At the r2SCAN+rVV10 level, an isolated Fe adatom on Pt(111) shows a distance to the nearest Pt atom (at its lowest site) of 2.39 Å, a height above the clean surface's outermost atom (at its lowest site) of 1.74 Å, a Bader charge (at its lowest site) of 0.82 e, a magnitude of its Hirshfeld spin moment (at its lowest site) of 3.66 μB and an energy in the hcp hollow less that in the fcc hollow of 0.033 eV.

At the r2SCAN+rVV10 level, an isolated W adatom on Cu(111) with 25% Pt in the top layer (remark: the adatom is metastable, as it's lower once it enters or rearranges the surface; the added element's arrangement is assumed) shows a distance to the nearest Pt atom (at its lowest site) of 2.48 Å, a height above the clean surface's outermost atom (at its lowest site) of 1.92 Å, a Bader charge (at its lowest site) of 0.48 e and a magnitude of its Hirshfeld spin moment (at its lowest site) of 3.29 μB.

According to r2SCAN+rVV10, an isolated W adatom on Ta(110) with 25% Pt in the top layer (remark: the added element's arrangement is assumed) has a distance to the nearest Pt atom (at its lowest site) of 2.49 Å, a height above the clean surface's outermost atom (at its lowest site) of 1.35 Å, a Bader charge (at its lowest site) of -0.36 e and a magnitude of its Hirshfeld spin moment (at its lowest site) of 0.00 μB.